## Si2GeN4 in P21/m, (010) surface, 4.4 Å film
HSE06 hybrid DFT results
ionization energy: 6.62 eV

## Pb₅Sn₂Se₇ in C2/m, N atom occupying a Se lattice site (N_Se) (site 4 of 4), 1-in-14 replacement
HSE06 hybrid DFT results
calculated gap between filled and empty levels: 0.000 eV

## Hf₈Co₄SnSb₃ in Cm
r2SCAN meta-GGA results
energy of formation: -0.45 eV/atom

## Ta₂WN₃(11-20) slab in P-6m2, t_film = 5.8 Å
HSE06 hybrid DFT results
calculated band gap: 0.00 eV

## ZrFeNi₄ in F-43m, Pt atom occupying a Ni lattice site (Pt_Ni), 1-in-16 replacement
SOGGA results
density of states within about 0.4 eV of the Fermi level: 1.122 states/eV per atom
spin polarisation near the Fermi level: -56.80 %
net spin moment of the cell: 15.04 μB
largest spin moment on one atom: 2.858 μB

## NiAl₂ in I4/mmm, In atom occupying an Al lattice site (In_Al) (10-fold site), 1-in-20 replacement
r2SCAN meta-GGA results
density of states within about 0.4 eV of the Fermi level: 0.369 states/eV per atom

## Nb₃Al₂ in P4/mbm
r2SCAN meta-GGA results
density of states within about 0.2 eV of the Fermi level: 0.371 states/eV per atom

## TiCo₃(100) slab in I4/mmm, t_film = 3.6 Å
WC results
remark: doubtful
work function: 3.27 eV

## AuInTe2 in Pccm, sheet, 1 layer
HSE06+D3 results
calculated smallest direct gap: 2.933 eV

## Ta4V3C7 in R-3m
r2SCAN meta-GGA results
energy of formation: -0.64 eV/atom

## ScAgSe2 in P-3m1
r2SCAN meta-GGA results
bulk modulus: 69 GPa

## Sc₄PtNi₃(11-20) slab in R-3m, t_film = 4.5 Å
HSE12s results
calculated band gap: 0.00 eV

## Ca2Sn2TeSeO12 in C2
evGW0@r2SCAN results
calculated band gap: 5.20 eV

## MgAgBi in F-43m, (110) surface, 21.1 Å film
HSE06 hybrid DFT results
work function: 4.14 eV

## Fe₃Sn in P6₃/mmc
DFT (PBEsol) results
density of states within about 0.4 eV of the Fermi level: 0.769 states/eV per atom
spin polarisation near the Fermi level: -25.60 %
largest spin moment on one atom: 2.211 μB
experimental value: ordered moment = 2.27 μB (D0_19, for Fe, 77 K)

## SrLaRu2Si2 in P4mm, neutral La vacancy, 24-atom cell, from the pure elements
r2SCAN meta-GGA results
defect formation energy: 2.68 eV